When the aqueous cleavage of the Si-Ge bond of SiF3-Ge(SiH3)3 (a cluster model of SiGe) by OH⁻ (3 further explicit waters, etchant at 1 mol/L, associative path) is calculated with ωB97M-V/SMD//B3LYP-D4 (remark: this method missed its lab check), the G(first intermediate, adduct) − G(separated reactants) at 25 °C is -76.3 kJ mol⁻¹, the relative free energy of TS2 at 25 °C (Si-Ge cleavage, separated reactants taken as zero) is -52.4 kJ mol⁻¹, the Gibbs free energy change at 25 °C from the separated reactants to the second intermediate, with the bond broken and a new group bonded to the central atom is -65.2 kJ mol⁻¹, the free energy of the Si–O bond-forming transition state TS3 relative to the isolated reactants at 25 °C is -57.3 kJ mol⁻¹, the ΔG(INT3) vs. separated reactants (bond broken, new group on the center, 25 °C) is -67.8 kJ mol⁻¹ and the G(INT4) − G(separated reactants), bond broken, new group on the center, 25 °C is -62.1 kJ mol⁻¹.